First-principles data

## CoCdOS [P4/nmm, tetragonal]
GGA-PBEsol results
magnetization M: 0.23 μB per atom

## Rb2RuF6 [P-3m1]
GGA-PBEsol results
crystallographic density D<sub>x</sub>: 4.391 g/cm^3
mean nearest-neighbour distance: 2.158 Å
lattice parameter along the a axis: 5.917 Å
lattice parameter c: 4.813 Å
mean Rb-site bond distance (CN = 12): 2.996 Å